ZnCu$_{5}$Au$_{4}$, (100)-oriented film, ca. 13 Å thick, in the ordered crystal's own setting, outermost Au sites occupied by Hg by r2SCAN-L → work function φ 4.24 eV
(001)-oriented tetragonal Ti$_{2}$As surface (I4/mmm), t$_{film}$ = 7.0 Å by optB88-vdW → work function φ 3.04 eV
rhombohedral LaHCl$_{2}$ (R3m), neutral vacant Cl site (VCl) (site 1 of 2), 28-atom supercell by HISS → theoretical largest eigenvalue gap in the neighborhood of the Fermi level 4.088 eV, theoretical E$_{LUMO}$ − E$_{HOMO}$ 1.456 eV, total spin moment per cell 1 μ_B, maximum site-projected spin moment 0.051 μ_B
VMo2CrN4 (P3m1), (11-20) surface, 4.2 Å film by HSE06 → theoretical electronic band gap 0.00 eV
Pd2AuCuSn4, (10-10) film, about 11 Å thick by HISS+SOC → work function φ 4.42 eV
(111)-oriented cubic In$_{2}$Sc$_{6}$O surface (Fm$\bar{3}$m), t$_{film}$ = 20.5 Å by LDA → electronic DOS in a window of about ±0.2 eV centered on the Fermi energy 1.196 states/eV per atom
orthorhombic MgHN (Ama2) by HISS → theoretical electronic band gap 4.79 eV
(100)-oriented tetragonal In$_{2}$La$_{4}$O surface (I4/mmm), t$_{film}$ = 7.3 Å by HSE06 → electronic DOS in a window of about ±0.2 eV centered on the Fermi energy 1.039 states/eV per atom
cubic Ni$_{4}$IrNb (F$\bar{4}$3m), neutral Ni-on-Ir antisite defect (NiIr), 24-atom supercell by LDA → electronic DOS in a window of about ±0.4 eV centered on the Fermi energy 1.117 states/eV per atom
Sr5Ca2 (C2/c), (001) surface, 5.3 Å film by WC (remark: doubtful: it includes the strain energy of another functional's geometry) → E$_{surf}$ 0.65 J/m^2
orthorhombic KCsAs$_{3}$ (Fmmm) by LDA → V/N 32.5 A^3/atom
(001)-oriented tetragonal Au$_{3}$Ni$_{4}$ surface (I4/mmm), t$_{film}$ = 12.1 Å by PET-OMat-S (machine-learned potential) → E$_{surf}$ 0.83 J/m^2
orthorhombic CoSe2 (Pnnm), (010) surface, 17.2 Å film by r2SCAN → work function φ 5.25 eV
(110)-oriented tetragonal AlIn$_{4}$Mg$_{5}$ surface (P4/mmm), t$_{film}$ = 4.5 Å by MS-PBEl → work function φ 3.73 eV
tetragonal Ir$_{2}$NbTiY (I$\bar{4}$m2) by r2SCAN+SOC → V/N 19.8 A^3/atom
HfZr2NbN4 (R-3m), (11-20) surface, 8.0 Å film by optB88-vdW → electronic DOS in a window of about ±0.2 eV centered on the Fermi energy 0.575 states/eV per atom
monoclinic Li$_{5}$Lu (C2/m) by PBEsol → shear sound speed (polycrystalline) 1.703 km s⁻¹, Debye characteristic temperature from elastic data 205.2 K
(001)-oriented orthorhombic Al$_{3}$Ru$_{6}$Nb$_{2}$Ti surface (Immm), t$_{film}$ = 12.9 Å by HSE12s (remark: doubtful: it includes the strain energy of another functional's geometry) → E$_{surf}$ 2.94 J/m^2
monoclinic OsScCa$_{2}$O$_{6}$ (P2$_{1}$/c), Y substitutional on Sc (YSc), substituted fraction x = 1/4 by r2SCAN (remark: not the ground state; doubtful: differences from other cells or methods may come from unequal k-meshes, smearings or other settings) → maximum site-projected spin moment 1.374 μ_B
monoclinic NbZrTe$_{4}$ (C2/m), two-dimensional crystal, thickness of 2 layers by rev-vdW-DF2 → theoretical electronic band gap 0.00 eV
tetragonal FeMnB$_{2}$ (I4$_{1}$md) by SCAN+rVV10 → electronic DOS in a window of about ±0.4 eV centered on the Fermi energy 0.376 states/eV per atom, spin polarisation of the electronic states near the Fermi level -27.01 %, maximum site-projected spin moment 2.384 μ_B
monoclinic Si$_{7}$C$_{5}$ (Pm) by TM → electronic DOS in a window of about ±0.4 eV centered on the Fermi energy 0.162 states/eV per atom
monoclinic silicon diselenide (P2$_{1}$/c), Pb substitutional on Si (PbSi) (site 2 of 2), substituted fraction x = 1/8 by HSE06 (remark: doubtful: it includes the strain energy of another functional's geometry) → substitution energy 1.45 eV
(100)-oriented tetragonal InSrBa$_{2}$ surface (I$\bar{4}$), t$_{film}$ = 14.1 Å by r2SCAN → work function φ 2.34 eV